Within r²SCAN, ZnLa₄N₂ (space group Cmcm, no. 63) is found to have a mean net atomic charge of La from Bader analysis of 1.30 e, a mean net atomic charge of Zn from Bader analysis of -1.56 e and a mean net atomic charge of N from Bader analysis of -1.82 e. GaZn₃Au₄La₂ (space group P4̄m2, no. 115) was studied in r²SCAN, where its mean net atomic charge of La from Bader analysis equals 1.67 e, its mean net atomic charge of Au from Bader analysis equals -1.09 e, its mean net atomic charge of Zn from Bader analysis equals 0.26 e and its mean net atomic charge of Ga from Bader analysis equals 0.24 e. YN (space group P6₃/mmc, no. 194) was studied in r²SCAN, where its mean net atomic charge of Y from Bader analysis equals 1.97 e and its mean net atomic charge of N from Bader analysis equals -1.97 e. Within r²SCAN, Al₃In₂RhLa₃ (space group P6̄2m, no. 189) is found to have a mean net atomic charge of La from Bader analysis of 1.32 e, a mean net atomic charge of Rh from Bader analysis of -2.03 e, a mean net atomic charge of In from Bader analysis of -1.27 e and a mean net atomic charge of Al from Bader analysis of 0.21 e. Within r2SCAN+rVV10, U₃PbRb₄S₁₂ (space group Im3̄m, no. 229) is found to have a mean net atomic charge of Rb from Bader analysis of 0.85 e, a mean net atomic charge of Pb from Bader analysis of 1.15 e, a mean net atomic charge of U from Bader analysis of 2.15 e and a mean net atomic charge of S from Bader analysis of -0.92 e. Within r²SCAN, Al₄Pd₅Ti (space group P4/mmm, no. 123) is found to have a mean net atomic charge of Ti from Bader analysis of 1.32 e, a mean net atomic charge of Pd from Bader analysis of -1.73 e and a mean net atomic charge of Al from Bader analysis of 1.83 e. Pd8GaTe2 (space group Immm) was studied in r²SCAN, where its mean net atomic charge of Pd from Bader analysis equals -0.16 e, its mean net atomic charge of Ga from Bader analysis equals 0.71 e and its mean net atomic charge of Te from Bader analysis equals 0.30 e. Within r2SCAN+U, V₂YbO₆ (space group C2/m, no. 12) is found to have a mean net atomic charge of Yb from Bader analysis of 2.10 e, a mean net atomic charge of V from Bader analysis of 2.31 e and a mean net atomic charge of O from Bader analysis of -1.12 e. CsKMnCl4 (space group P21/m) was studied in r2SCAN+U+rVV10, where its mean net atomic charge of Cs from Bader analysis equals 0.88 e, its mean net atomic charge of K from Bader analysis equals 0.87 e, its mean net atomic charge of Mn from Bader analysis equals 1.36 e and its mean net atomic charge of Cl from Bader analysis equals -0.78 e. Sn₄Au₂Pd₂Sr₃ (space group Immm, no. 71) was studied in r²SCAN, where its mean net atomic charge of Sr from Bader analysis equals 1.45 e, its mean net atomic charge of Pd from Bader analysis equals -0.80 e, its mean net atomic charge of Au from Bader analysis equals -1.15 e and its mean net atomic charge of Sn from Bader analysis equals -0.12 e. Within r²SCAN, Ho(IO3)3 (space group P21/c) is found to have a mean net atomic charge of Ho from Bader analysis of 2.32 e, a mean net atomic charge of I from Bader analysis of 2.73 e and a mean net atomic charge of O from Bader analysis of -1.17 e. Within r²SCAN, SrHfCu4Al2 (space group P-6m2) is found to have a mean net atomic charge of Sr from Bader analysis of 1.31 e, a mean net atomic charge of Hf from Bader analysis of 1.50 e, a mean net atomic charge of Cu from Bader analysis of -1.24 e and a mean net atomic charge of Al from Bader analysis of 1.08 e. AcBaSbTe (space group R3m, no. 160) was studied in r2SCAN+rVV10, where its mean net atomic charge of Ba from Bader analysis equals 1.36 e, its mean net atomic charge of Ac from Bader analysis equals 1.83 e, its mean net atomic charge of Sb from Bader analysis equals -1.79 e and its mean net atomic charge of Te from Bader analysis equals -1.40 e. Fe4OF7 (space group Cmc21) was studied in r2SCAN+U, where its mean net atomic charge of Fe from Bader analysis equals 1.70 e, its mean net atomic charge of O from Bader analysis equals -1.24 e and its mean net atomic charge of F from Bader analysis equals -0.80 e. LiGaSiO4 (space group Pna21) was studied in r²SCAN, where its mean net atomic charge of Li from Bader analysis equals 0.91 e, its mean net atomic charge of Ga from Bader analysis equals 1.99 e, its mean net atomic charge of Si from Bader analysis equals 3.32 e and its mean net atomic charge of O from Bader analysis equals -1.55 e. Within r²SCAN, CsBiMgF6 (space group Imma) is found to have a mean net atomic charge of Cs from Bader analysis of 0.94 e, a mean net atomic charge of Bi from Bader analysis of 2.25 e, a mean net atomic charge of Mg from Bader analysis of 1.79 e and a mean net atomic charge of F from Bader analysis of -0.83 e.